Computed values

DFT-PBEsol predicts that MgMnF4 (No. 15) has a magnetization M of 0.83 μ_B/atom.
DFT (r2SCAN) gives the FeRhNi2 (100) surface (No. 139) (film 5.3 angstroms in thickness) a work function Φ of 4.62 eV.